Computed values

[r2SCAN] Ba2ZnIn3 (Cm), on the lattice of Ba2MgIn3: mean nearest-neighbour distance = 3.191 Å, ⟨d⟩ from the Zn site to its 4 NNs = 3.012 Å
[r2SCAN] SrNiZnGa (R3m, No. 160), constrained to the SrAgZnGa lattice: mean nearest-neighbour distance = 2.688 Å, ⟨d⟩ from the Ni site to its 6 NNs = 2.605 Å
[HSE06] Cs2Pb2I2Cl3Br (Amm2, No. 38), +3.6% shear deformation between [100] and [001]: mean nearest-neighbour distance = 3.130 Å, shortest Br–neighbor distance in the first coordination shell = 3.033 Å, d_max from Br to its first coordination shell = 3.033 Å
[r2SCAN] A15 Mo3Sn (Pm-3n, No. 223), +1.6% (110) biaxial strain, out-of-plane dimension fixed: mean nearest-neighbour distance = 2.643 Å, shortest Sn–neighbor distance in the first coordination shell = 2.858 Å, d_max from Sn to its first coordination shell = 2.888 Å
[r2SCAN] BC8 silicon, +1% (111) biaxial strain, out-of-plane dimension fixed: mean nearest-neighbour distance = 2.321 Å, shortest Si–neighbor distance in the first coordination shell = 2.318 Å, d_max from Si to its first coordination shell = 2.415 Å
[HSE06] RbScO2 (I-42d, No. 122), constrained to the RbAlO2 lattice: mean nearest-neighbour distance = 2.088 Å, ⟨d⟩ from the Sc site to its 4 NNs = 1.918 Å
[r2SCAN] polar orthorhombic zirconium dioxide, +1.2% shear deformation between [001] and [010]: mean nearest-neighbour distance = 2.068 Å, shortest Zr–neighbor distance in the first coordination shell = 2.035 Å, d_max from Zr to its first coordination shell = 2.275 Å
[r2SCAN] Sn4SSe2Te (R3m, No. 160), constrained to the Ge4SSe2Te lattice: mean nearest-neighbour distance = 2.869 Å, avg. 1NN shell distance (Sn site) = 2.881 Å